Formula  Symmetry  System  Functional  Remark  Result
gaseous AsH2(CF3)  -  name: (trifluoromethyl)arsine  ωB97M-V//ωB97X-D3(BJ)  the ion is at best metastable  As-centred 4p character of the orbital holding the additional electron in the structurally relaxed anion 59 %; C-centred 2s character of the orbital holding the additional electron in the structurally relaxed anion 16 %; C-centred 2p character of the orbital holding the additional electron in the structurally relaxed anion 10 %; F-centred 2p character of the orbital holding the additional electron in the structurally relaxed anion 6 %; excess-electron orbital weight outside the occupied free-atom shells (relaxed anion) 9 %; RMS radius of the excess-electron orbital in the relaxed anion 2.1 angstrom
polar orthorhombic (Pca21) Hf0.5Zr0.5O2 with Eu on 18.8% of the cation sites and compensating vacancies on 4.69% of the O sites  -  stress-free, one quasi-random Hf13Zr13Eu6O61 cell  HSE06 hybrid DFT  not checked against measurements; the polar phase is strongly distorted; a more distorted form of the stress-free polar phase is lower  a-axis lattice constant 5.272 angstrom; lattice parameter b 5.152 angstrom; lattice parameter c 5.166 angstrom
PdCu4  P42/m  r2SCAN structure  r²SCAN+SOC + Boltzmann transport with a constant mean free path  not checked against measurements  orbital MR (B ⊥ I, Bλ = 100 T nm, three-axis average) 7.1 %; orbital MR (B ⊥ I, Bλ = 1000 T nm, three-axis average) 110 %; three-axis-averaged longitudinal orbital magnetoresistance at Bλ = 100 T·nm 3.9 %; three-axis-averaged longitudinal orbital magnetoresistance at Bλ = 1000 T·nm 48 %
the aqueous conversion of [Cr(OH)4(H2O)2]⁻ (octahedral, quartet) to [Cr(OH)4(H2O)]⁻ (square pyramidal, quartet)  -  balanced by liquid water  ωB97M-V/SMD//B3LYP-D4 with no outer waters  not checked against measurements  standard-state Gibbs free energy change (25 °C) 20.5 kJ mol⁻¹